Computed values

Q: What does DFT-HSE06 give for chlorine substituting for oxygen in amorphous indium gallium zinc oxide (In:Ga:Zn = 2:1:2) (mean across sites) (remark: a learned potential made the glass; not checked against measurements; a lower hop is often missed; one hop doesn't show how mobile it is; the sites that gave a value needn't be typical)?
A: The lowest single-hop migration barrier of Cl, charge +1 is 1.36 eV.

Q: What does HSE06 on r2SCAN geometries give for a Ga atom (bonded to 4 O; 3.09 Å from the defect) at an O vacancy (charge +2; the missing O was bonded to 3 Ga; nearest metals Ga at 2.2 Å, Ga at 2.5 Å, Ga at 2.6 Å, Ga at 3.1 Å and Zn at 3.1 Å) in a-GaZnO (Ga:Zn = 5:1) (remark: such values missed their lab check; a learned potential made the glass)?
A: The ⁷¹Ga quadrupolar coupling constant C_Q is 14.1 MHz.

Q: What does rev-vdW-DF2 give for the cleavage of AlHI* into AlI* and H* on the Al/Cu-terminated (101) surface of θ-phase CuAl2 (remark: this method missed its lab check; the saddle has no imaginary mode on a rigid slab)?
A: The activation energy (E_a) relative to the adsorbed reactant state is 0.26 eV.

Q: What does DFT-HSE06 give for H-containing N_Si complex near the SiO2/Si(001) interface (model no. 2) (distance from interface 1 into the Si: 8.3 Å) (remark: one site in one model; the passivant doesn't stay bonded at the defect; not checked against measurements)?
A: The binding energy referenced to interstitial hydrogen 7.0 Å inside the silicon (positive when bound, Fermi level at the silicon valence band edge) is 1.15 eV, the binding energy relative to interstitial H at a depth of 7.0 Å in the Si (positive if bound) with the Fermi level at Si midgap is 2.09 eV and the binding energy relative to interstitial H at a depth of 7.0 Å in the Si (positive if bound) with the Fermi level at the Si conduction band minimum is 1.69 eV.

Q: What does r2SCAN-D4//ωB97X-D3(BJ) give for the gas-phase abstraction Si(CH3)3(N(CH3)2) + O → Si(CH3)3(N(CH2)(CH3)) + OH?
A: The enthalpy change of the reaction at 298 K is -74.3 kJ mol⁻¹.

Task: estimate the optB86b-vdW result for an antiparallel bilayer of WS2 on MoS2 sliding from AbA BaB to AbA CbC stacking (stacking sequence read from the bottom up, capital letters denote anions, lattice-matched by strain) (remark: not checked against measurements).
Answer: maximum shear stress along the interlayer sliding path out of AbA BaB 570 MPa

Q: What does DFT-r2SCAN give for an O atom (bonded to 2 In and 1 Ga; 3.72 Å from the defect) at an O vacancy holding two H (charge +2; as one H on metal and a hydroxyl; the missing O was bonded to 2 In, 1 Ga and 1 Zn; nearest metals Zn at 2.0 Å, In at 2.2 Å, In at 2.3 Å, Ga at 2.5 Å and In at 3.4 Å) in amorphous 1:2:1 indium-gallium-zinc oxide (remark: not checked against measurements; a learned potential made the glass; without the cell's charged background, about 0.2 eV higher per unit of positive charge; with the core hole its sign may differ)?
A: The initial-state ΔBE(O 1s) vs. the O mean in the defect-free film is 0.58 eV and the defect-induced initial-state shift in the O 1s binding energy of the same atom is 0.23 eV.

Q: What does TASK on r2SCAN geometries give for Zr-doped InP (F-43m, 6.1×10²⁰ cm⁻³, 3.12% of In sites substituted) (supercell with periodic neutral dopants, lattice constants from r2SCAN+rVV10 for the undoped host, -42m site, no spin-orbit) (remark: not checked against measurements; another form is close in energy, and other methods may prefer it)?
A: The centroid of the minority-spin Zr d resonance in the conduction band, measured from the valence band maximum is 2.64 eV, the lower edge of the minority-spin Zr d resonance in the conduction band relative to the valence band maximum is 2.38 eV, the top of the minority-spin Zr d level in the conduction band above the valence band edge is 3.22 eV, the occupancy of the minority-spin Zr d level in the conduction band is 0.0 % and the Zr weight of the minority-spin Zr d level in the CB is 45 %.